Computed values

formula & symmetry & case & theory & remark & result \\
\hline
WHfTiO₆ & P1, No. 1 & - & hybrid DFT (HSE06) & - & calculated lowest direct band-gap energy E_dir 1.635 eV \\
TaRh & P4/nmm, No. 129 & - & DFT (r2SCAN) & - & volume 16.1 Å3/atom \\
MgAl2HfO6 & R3 & - & mBEEF & - & formation energy from the elements -3.36 eV per atom \\
ZrTa & P4/nmm, No. 129 & - & EAM (force field) & - & elastic constant C44 71.68 GPa; ν_VRH 0.350; vL (polycrystal) 4.405 km/s; aggregate shear-wave velocity VS 2.117 km/s; Debye temperature from elastic wave velocities 260.2 K \\
CsLiTe & P4/nmm & - & TPSS & - & mh* (harmonic average over directions) 0.771 m0 \\
Ag₂CaSnS₄ & I4̄2m, No. 121 & - & DFT (PBEsol) & - & bulk modulus 53 GPa \\
LiThNS & R3̄m, No. 166 & - & DFT (r2SCAN) & - & volume 17.9 Å3/atom \\
ordered Sn₀.₅Si₀.₅O₂ & I4̄, No. 82 & +4.5% biaxial strain in the (001) plane & PBEsol+D3(BJ) & - & calculated lowest direct band-gap energy E_dir 3.674 eV \\
Cu₂TlAlSe₄ & I4̄, No. 82 & - & DFT (PBEsol) & - & formation energy from the elements -0.39 eV per atom \\
Ba2HfS2Se2 & I4/mmm & -1.2% biaxial strain in the (001) plane & PET-OMat-S (machine-learned potential) & - & strain-induced change in total energy 3.498 meV atom⁻¹; half-trace of the in-plane stress tensor (compression negative) -1.643 GPa \\
ordered HgSe₀.₇₅Te₀.₂₅ & R3m, No. 160 & - & PET-OMat-S (machine-learned potential) & - & elastic constant C44 11.90 GPa; ν_VRH 0.336; vL (polycrystal) 2.755 km/s; aggregate shear-wave velocity VS 1.368 km/s; Debye temperature from elastic wave velocities 143.5 K \\
CoPt3Al4 & R3 & at 4.5 GPa & DFT (r2SCAN) & - & cell length a 6.770 angstrom; c-axis lattice parameter 8.234 angstrom; density 11.46 g/cm³; mean NN distance 2.474 angstrom; shortest Pt–neighbor distance in the first coordination shell 2.488 angstrom; longest Pt bond length in the first coordination shell 2.971 angstrom \\
CsMgCuSe2 & Cmme & - & HLE16 & - & CBM effective mass 0.40 m0 \\
La₂CuZn & R3m, No. 160 & - & HSE06+D3(BJ) & doubtful: it relaxed to a cell whose proportions differ from the given one's by over 8%; without LO-TO splitting & top zone-centre optical mode 199 cm⁻¹ \\
BaPdAg₂ & R3̄m, No. 166 & - & DFT-LDA & without LO-TO splitting & top zone-centre optical mode 189 cm⁻¹ \\
Co₄HfNbSi₄ & Cmmm, No. 65 & +2.4% uniaxial strain along [100] & hybrid DFT (HSE06) & - & N(E) within ~0.2 eV of EF 0.308 states/eV per atom; strain-induced change in total energy 8.188 meV atom⁻¹; longitudinal stress in uniaxial tension (+) or compression (−) 8.347 GPa \\
Mg₂ZrO₄ & Pbam, No. 55 & - & DFT (r2SCAN) & - & volume 11.5 Å3/atom \\
Ge₂TiF₈ & C2/m, No. 12 & - & rVV10 & - & lowest zone-centre optic mode frequency (negative when imaginary) 44.13 cm⁻¹ \\
HgMg3S4 & P-4m2 & - & DFT (PBEsol) & - & CBM effective mass 0.23 m0 \\
Mn2InB2 & Cmmm & - & PBEsol+SOC & - & N(E) within ~0.2 eV of EF 0.732 states/eV per atom \\
YLuHgO₂ & I4mm, No. 107 & - & hybrid DFT (HSE06) & without LO-TO splitting & top zone-centre optical mode 516 cm⁻¹ \\
GaTaO₄ & Cmmm, No. 65 & - & DFT (PBEsol) & - & volume 10.9 Å3/atom \\
Ta₅Nb₃AlGaGe₂ & P1, No. 1 & - & DFT (PBEsol) & - & vL (polycrystal) 5.449 km/s; aggregate shear-wave velocity VS 3.115 km/s; Debye temperature from elastic wave velocities 403.9 K \\
RbGaPH & P6₃mc, No. 186 & - & DFT (r2SCAN) & - & formation energy from the elements -0.48 eV per atom \\